Calculated properties

compound & space group & case & theory & remark & result \\
\hline
Ga$_{2}$VO$_{4}$ & Imma, No. 74 & neutral Ga vacancy (4-fold site), 28-atom cell & PBEsol & doubtful: this method may have relaxed the cell to another structure than the given one & density of states within about 0.4 eV of the Fermi energy 0.448 states/eV per atom; largest on-site spin moment 1.455 Bohr magnetons \\
InPdTi$_{2}$ & P4/mmm, No. 123 & - & r²SCAN & - & a-axis length 3.986 Å; unit cell dimension c 4.275 Å \\
MgC$_{2}$ (magnesium acetylide) & P4$_{2}$/mnm, No. 136 & (110) facet, 8.3 Å film & r2SCAN+rVV10 & - & E$_{vac}$ − E$_{CBM}$ 3.58 eV \\
SrCuO6I & P312 & neutral H interstitial, 27-atom cell & HSE06 & - & maximum displacement of a host atom from its unrelaxed position 0.414 Å \\
CdMg$_{3}$KP$_{3}$ & Pmm2, No. 25 & - & mBEEF & - & m$_{e}$* 0.44 m0 \\
PbZrCa$_{2}$O$_{6}$ & R3, No. 146 & - & vdW-DF-C09 & - & theoretical maximum bandgap in the neighbourhood of the Fermi energy 2.544 eV; theoretical E$_{gap}$ (HOMO-LUMO) 2.544 eV \\
Ni$_{5}$Pt$_{2}$Rh & I4/mmm, No. 139 & - & HSE06 & - & theoretical energy gap 0.00 eV \\
Ga$_{3}$Zn$_{6}$Sr$_{2}$ & P-62m, No. 189 & (10-10) facet, 6.7 Å film & BEEF-vdW & doubtful & density of states within about 0.2 eV of the Fermi energy 0.543 states/eV per atom \\
AgMo$_{5}$ & C2/m, No. 12 & neutral Ag-on-Mo antisite defect (site 3 of 3), 36-atom cell & r2SCAN+SOC & - & density of states within about 0.4 eV of the Fermi energy 0.619 states/eV per atom \\
Pd5S2 & C2/c & - & PBEsol & - & θ$_{D}$ from elastic constants 248.6 K \\
L12 Cu$_{3}$Au & Pm-3m, No. 221 & - & AM05 & - & density of states within about 0.4 eV of the Fermi energy 0.293 states/eV per atom \\
NiLiSO$_{4}$F & P-1, No. 2 & Mn substitutional on Li, 1 in 4 & r2SCAN+rVV10 & doubtful: the moment doesn't fit the electron count, so bands are partly filled on this k-mesh & cell spin magnetic moment 5.032 Bohr magnetons; largest on-site spin moment 4.298 Bohr magnetons \\